H at an interstitial site in the Σ9(114)[1-10] symmetric tilt grain boundary of bcc Mo, one H atom per 0.21 nm² of boundary, pulled along its normal at 0 K with the lateral lattice held, 36-site bicrystal 4.5 Å across at its narrowest with boundaries 14 Å apart, strain counted from the clean bicrystal's length, tension positive
functional: DFT-PBEsol
normal stress σ_n (ε = 0%): -1.6 GPa
normal stress σ_n (ε = 3%): 10.0 GPa
normal stress σ_n (ε = 6%): 18.2 GPa
normal stress σ_n (ε = 9%): 24.7 GPa
normal stress σ_n (ε = 12%): 29.1 GPa
normal stress σ_n (ε = 13.5%): 30.2 GPa